First-principles data

With r²SCAN, we obtain for LiY2S3 (C2/m) a modulus of elasticity in shear of 45 GPa and a Young's modulus of 111 GPa.
With r²SCAN, we obtain for MgZr2Te3 (R-3m) a modulus of elasticity in shear of 48 GPa and a Young's modulus of 119 GPa.